Computed values

La2PdGe [Amm2] was studied in DFT (PBEsol) (remark: without LO-TO splitting), where its ω_max(Γ) equals 160 cm-1.
Within MACE-MPA-0+D3(BJ) (machine-learned potential), CaPbO3 [C2/m] (remark: without LO-TO splitting) is found to have an ω_max(Γ) of 579 cm-1.
Within MACE-MPA-0 (machine-learned potential), GaIn2PSb2 [P3m1] (lattice fixed to that of In2GaAsSb2) (remark: without LO-TO splitting) is found to have an ω_max(Γ) of 298 cm-1.
Sc2MgGeN4 [I-42m] was studied in DFT (r2SCAN) (remark: without LO-TO splitting), where its ω_max(Γ) equals 699 cm-1.